DFT results

Q: What does r2SCAN+rVV10 with HSE06 band edges give for C2221 Y3TaO7(100) on P21/m HfSe3(001)?
A: The VBM of Y$_3$TaO$_7$ relative to HfSe$_3$ is -0.0761 eV and the CBM of Y$_3$TaO$_7$ relative to HfSe$_3$ is 4.16 eV.

Task: estimate the r2SCAN+rVV10 result for Y$_2$C(0001) on a Pb(111) substrate.
Answer: work of separation W$_{sep}$ 2.01 J m-2, minimum atom–atom distance between film and substrate 3.36 Å and contact potential difference 0.441 eV

Q: What does r2SCAN+rVV10 give for KF(100) on a LiO(11-20) substrate?
A: The work of separation W$_{sep}$ is 0.541 J m-2, the minimum atom–atom distance between film and substrate is 1.89 Å and the interface dipole potential is -1.81 eV.

Task: estimate the r2SCAN+rVV10 result for SrSnO$_3$(010) on a MgO(100) substrate.
Answer: work of separation W$_{sep}$ 2.36 J m-2, minimum atom–atom distance between film and substrate 2.07 Å and interface dipole potential 0.639 eV